DFT results

Formula, System, Functional, Remark, Result
β-Ga2O3 (C2/m) with Sb on 2.5% of the Ga sites (9.5×10²⁰ cm⁻³), "periodic array of neutral dopants, site beside 6 O, at the undoped r2SCAN lattice, site symmetry m, no spin-orbit coupling", HSE06 on r2SCAN geometries, not checked against measurements, "conduction-band velocity normalised to the undoped value, after correction for supercell folding, at the energy to which one electron per dopant would fill the band 0.93; unfolded conduction-band spectral weight at the Fermi level expected for one electron per dopant 86 %; Sb character of the conduction band at the Fermi level corresponding to one electron per dopant 2.6 %; contribution of the replaced host atom to the conduction band before doping, at the Fermi level for one electron per dopant 1.3 %"
2H polytype of MoS₂ (P63/mmc) with arsenic replacing 6.25% of the sulfur (2.3×10²¹ dopant atoms per cm³), "bulk layered structure, periodically repeated neutral impurities, r2SCAN+rVV10 lattice of the pure host, spin-orbit coupling not included", LAK on r2SCAN+rVV10 geometries, "not checked against measurements; the band is ill-defined at some k-points; the mass is rough, as the band is strongly mixed", band velocity at EF normalised to the undoped value after correction for band folding by the dopant array 0.93